Simulation summary

| crystal | space group | theory | shortest W–W bond length [Å] | distance between the nearest tantalum and tungsten atoms [Å] |
|---|---|---|---|---|
| Ta3W13 | Amm2 | r2SCAN meta-GGA | 2.73 | 2.76 |